{"formula": "PtAuAgZn(110) slab", "sg": "P4mm", "case": "8.1 Å film", "xc": "HSE06", "work function [eV]": 4.7}
{"formula": "Fe2TlSe2(100) slab", "sg": "I4/mmm", "case": "3.6 Å film", "xc": "PBEsol", "γ_surf [J/m^2]": 0.7}